{"formula": "GaPtPdTi", "sg": "F-43m, no. 216", "xc": "GGA-PBEsol", "density of states within about 0.2 eV of the Fermi level [states/eV per atom]": 0.775, "mean Fermi velocity [10⁵ m/s]": 3.136}
{"formula": "InZr2N MAX phase", "xc": "OFR2", "density of states within about 0.2 eV of the Fermi level [states/eV per atom]": 0.407}
{"formula": "InNiRhCd", "sg": "F-43m, no. 216", "xc": "MS-B86bl", "density of states within about 0.2 eV of the Fermi level [states/eV per atom]": 0.616, "mean Fermi velocity [10⁵ m/s]": 4.419}
{"formula": "Au2RuY3", "sg": "P4/mmm, no. 123", "xc": "HSE", "density of states within about 0.2 eV of the Fermi level [states/eV per atom]": 0.501}
{"formula": "AuPd2Sc3", "sg": "P4/mmm, no. 123", "case": "using the Sc3Pd2Cu cell parameters", "xc": "r²SCAN+rVV10", "density of states within about 0.2 eV of the Fermi level [states/eV per atom]": 0.642}
{"formula": "Cu3Sr2O5", "sg": "Cmmm, no. 65", "xc": "HSE", "remark": "doubtful: it relaxed to a cell whose proportions differ from the given one's by over 8%", "density of states within about 0.2 eV of the Fermi level [states/eV per atom]": 0.127}
{"formula": "ordered Si0.5Ge0.125Sn0.375", "sg": "P2, no. 3", "case": "+2.4% strain along the [001] axis, no transverse cell relaxation", "xc": "LDA", "density of states within about 0.2 eV of the Fermi level [states/eV per atom]": 0.041}
{"formula": "1T-palladium diselenide", "sg": "P-3m1, no. 164", "case": "-1% strain applied along the [0001] axis", "xc": "rev-vdW-DF2", "density of states within about 0.2 eV of the Fermi level [states/eV per atom]": 0.421, "mean Fermi velocity [10⁵ m/s]": 5.408, "energy relative to the unstrained cell [meV/atom]": 0.332, "uniaxial stress, positive in tension [GPa]": -0.479}